First-principles data

[PBEsol] La2O2Se [P-3m1], -1% uniaxial strain along [0001]: average strain perpendicular to the loading direction = 0.297 %
[PBEsol] ordered Sn0.25Ge0.5Si0.25O2 [Pm, No. 6]: electron band mass = 0.25 m_e
[PBE] Al2Nb3Hf3C4 [P3m1, No. 156], at 2 GPa: average DOS within approximately ±0.4 eV of the Fermi level = 0.313 states/eV per atom
[PBE] CdCaF4 [P4/mmm, No. 123], biaxial ε∥ = +0.8%, (100) plane: hole effective mass (harmonic mean over directions) = 2.035 m_e, strain energy = 0.564 meV/atom, mean in-plane normal stress in the tension-positive convention = 0.972 GPa
[PET-OMat-S (machine-learned potential)] NbLuBa2O6 [Fm-3m, No. 225]: G_Hill = 85.85 GPa, isotropic Young's modulus in the Voigt–Reuss–Hill (VRH) scheme = 213.7 GPa, second-order elastic constant C11 = 273.0 GPa, second-order elastic constant C12 = 72.34 GPa, second-order elastic constant C44 = 77.36 GPa, νH = 0.244
[PBE] Cd2AsCl [R3m, No. 160]: lowest ω_opt(Γ) (< 0 if imaginary) = 22.25 1/cm
[r²SCAN] SnGeSb4Te8, sheet (remark: doubtful: the k-points may have missed a band edge, or a crossing of bands): electron affinity χ = 4.10 eV
[SevenNet-0 (machine-learned potential)] SnSi2Ge3 [Imm2, No. 44]: enthalpy of formation = 0.02 eV per atom
[LDA] Pb3S2Se [I4/mmm, No. 139] (remark: without LO-TO splitting): highest optical phonon frequency at Γ = 190 1/cm
[PBE] Mo4Co3Ni5Sn4 [P-43m]: D_calc = 9.664 g cm⁻³, mean nearest-neighbor separation = 2.594 Å, length of lattice vector a = 6.112 Å, mean distance between the molybdenum site and the 14 closest atoms = 2.824 Å
[PBEsol] Ge2BiSb3Te8 [Cm], at 4 GPa: volume per atom = 27.4 Å^3/atom
[PET-OMat-S (machine-learned potential)] Sn2CuAu [P-3m1, No. 164]: volume per atom = 21.6 Å^3/atom
[LDA] HfGeSi2O8 [I-4m2, No. 119]: calculated energy gap = 1.22 eV
[vdW-DF-cx] monoclinic LiYO2 [P21/c]: electron band mass = 0.47 m_e
[PBEsol] Ru2TaTi [P4/mmm, No. 123]: Debye temperature (elastic) = 362.4 K
[PBEsol] wurtzite GaN [P63mc]: G_Hill = 108.2 GPa, isotropic Young's modulus in the Voigt–Reuss–Hill (VRH) scheme = 272.5 GPa, second-order elastic constant C11 = 346.2 GPa, second-order elastic constant C12 = 127.4 GPa, second-order elastic constant C13 = 91.76 GPa; vs lab value: shear modulus = 118 GPa, Young's modulus = 320 GPa, C11 = 373 GPa (wurtzite, 300 K), C12 = 145 GPa (wurtzite), C13 = 106 GPa (wurtzite, single crystal, bulk)
[PBEsol] InB3N3As [P3m1, No. 156]: volume per atom = 12.0 Å^3/atom
[PET-OMAD-S (machine-learned potential)] Mg2SrPAs [P4mm, No. 99]: lowest ω_opt(Γ) (< 0 if imaginary) = 82.61 1/cm
[SevenNet-l3i5 (machine-learned potential)] TaCo2Al [P4/mmm] (remark: doubtful: it relaxed to a cell whose proportions differ from the given one's by over 8%; without LO-TO splitting): highest optical phonon frequency at Γ = 304 1/cm
[MACE-MPA-0 (machine-learned potential)] CoP2O6 [C2/c]: volume per atom = 12.0 Å^3/atom
[LDA] HfZrTa2Si4 [Pm]: D_calc = 9.899 g cm⁻³, mean nearest-neighbor separation = 2.510 Å, length of lattice vector a = 5.072 Å, unit-cell parameter b = 3.722 Å, unit cell dimension c = 6.612 Å, conventional unit cell angle β = 90.16 °
[SevenNet-l3i5+D3(BJ) (machine-learned potential)] TiMg2GeO6 [R3, No. 146]: volume per atom = 10.1 Å^3/atom
[PET-MAD-S 1.6 (machine-learned potential)] K2ZnF2Cl2 [I4/mmm]: G_Hill = 11.20 GPa, isotropic Young's modulus in the Voigt–Reuss–Hill (VRH) scheme = 29.60 GPa, second-order elastic constant C11 = 42.47 GPa, second-order elastic constant C12 = 7.84 GPa, second-order elastic constant C13 = 22.64 GPa, second-order elastic constant C33 = 81.13 GPa
[PW91] ScGaN2 [C2] (remark: doubtful: it includes the strain energy of another functional's geometry): enthalpy of formation = -0.95 eV per atom
[PBE+rVV10L] ordered Zr0.25Hf0.75S2, two-dimensional (2D) nanosheet, lattice parameters set to ZrPb3S8 values: VBM depth below vacuum = 6.64 eV
[PBEsol] SnPbS2 [Cm, No. 8], biaxial ε∥ = -1.5%, (010) plane: longest Sn bond length in the first coordination shell = 2.891 Å, lattice strain perpendicular to the (010) planes = 1.162 %
[PBEsol] sodium sulphate-V, biaxial ε∥ = +3%, (001) plane: electron band mass = 0.53 m_e
[HSE06@PBE] ordered K0.8Na0.2Cl [C2/m, No. 12], +2% (001) biaxial strain, out-of-plane dimension fixed: calculated min. direct gap = 6.141 eV
[LDA] TiSiC2 [P3m1]: volume per atom = 11.2 Å^3/atom
[PBEsol] Cd2SeS [Pmn21]: electron band mass = 0.07 m_e
[r²SCAN] WNbSi2 [Pmmm, No. 47], at 3 GPa: average DOS within approximately ±0.2 eV of the Fermi level = 0.520 states/eV per atom, average vF = 6.873 10⁵ m/s
[PW91] cubic lanthanum cobaltite [Pm-3m, No. 221], at 3 GPa: net magnetization = 0.26 Bohr magnetons per atom; vs lab value: LaCoO3 (phase not stated): saturation moment per atom = 0.12 μB (10 K, tensile-strained epitaxial film on LSAT(110), magnetization curve)